First-principles data

We ran PBEsol+SOC on Cu₄MnTe₄(001) [I-42m] (5.9-Å-thick slab) and found that its surface energy is 0.58 J m⁻².
When RbAlPH(11-20) [P6₃mc] (5.9-Å-thick slab) is calculated with HSE03 (remark: doubtful: it includes the strain energy of another functional's geometry), the surface energy is 0.51 J m⁻².
We ran PBEsol on MgAgBi(110) [F-43m] (7.0-Å-thick slab) and found that its surface energy is 0.63 J m⁻².
When Ca₂N₂I(010) [C2/c] (4.1-Å-thick slab) is calculated with r²SCAN, the surface energy is 0.60 J m⁻².